| compound | symmetry | method | remark | result |
|---|---|---|---|---|
| Li2Hg2In | P4/mbm | r²SCAN | - | g(E$_F$) 0.32 per eV per atom |
| CoRhAl$_2$ | P4/mmm | r²SCAN | - | plasma frequency 4.57 eV; Fermi velocity v$_F$ (rms) 7.57 ×10⁵ m/s; figure of merit ρ$_{0λ}$ 18.9 ×10⁻¹⁶ Ω m²; ħω_p,min 4.08 eV; ħω_p (max) 4.80 eV; product of resistivity and electron mean free path along the most favourable axis 17.0 ×10⁻¹⁶ Ω m² |
| Tl6AtBr5 | C2/m | r2SCAN+rVV10 | - | m$_h$* along [10−1] 0.34 mₑ; b-axis hole effective mass 0.50 mₑ; hole mass m$_h$ at 2 degrees from [101] 0.52 mₑ |
| Sr$_2$Zn$_{17}$ | R-3m | r²SCAN | - | worst-axis resistivity scaling figure of merit ρ$_0$ × λ 17.7 ×10⁻¹⁶ Ω m² |
| Cu$_2$ZnF$_8$ | P4/mcc | r²SCAN | - | nearest-neighbour Cu–F distance 1.76 Å; nearest-neighbour Zn–F distance 2.15 Å |
| NZP-type CaHf$_4$(PO$_4$)$_6$ | - | r²SCAN | - | elastic shear modulus 48.0 GPa; modulus of elasticity in tension 122 GPa; Poisson's ratio (μ) 0.27; theoretical density 4.35 g/cm3; bulk modulus B 90.3 GPa; universal elastic anisotropy index 0.80 |
| Tl3Bi2NpTe6 | C2/m | r2SCAN+rVV10 | - | m$_e$* (12° from [10−1]) 0.11 mₑ; electron effective mass along b 0.46 mₑ; m$_e$* (16° from [101]) 0.64 mₑ |
| Sr$_3$In$_4$Sn$_2$ | C2/m | r²SCAN | - | elastic shear modulus 21.7 GPa; modulus of elasticity in tension 54.1 GPa; Poisson's ratio (μ) 0.25; theoretical density 5.69 g/cm3; bulk modulus B 32.4 GPa; universal elastic anisotropy index 1.5 |
| tetragonal Cu₂Ge₂Tb | I4/mmm | r²SCAN | - | Tb 5d contribution to N(E$_F$) in states per eV per Tb atom 0.38; Cu 3d contribution to N(E$_F$) in states per eV per Cu atom 0.084; Ge 4s contribution to N(E$_F$) in states per eV per Ge atom 0.018; Ge 4p contribution to N(E$_F$) in states per eV per Ge atom 0.23 |
| Ac$_2$TeS$_2$ | P-3m1 | r2SCAN+rVV10 | - | ΔH$_f$ -2.38 eV per atom |
| Mg$_2$Pd$_9$Sn | P4/mmm | HSE06 | - | calculated bandgap energy 0.00 eV |
| YNiAuSi$_2$ | I-4m2 | r²SCAN | metallic, and in good metals electrons carry most of the heat | Pugh's ratio B/G 2.18; longitudinal speed of sound 5.26 km s⁻¹; v$_t$ 2.81 km s⁻¹; Debye velocity 3.14 km s⁻¹; characteristic Debye temperature Θ 367 K; minimum lattice thermal conductivity κ$_{min}$ 0.93 W m⁻¹ K⁻¹ |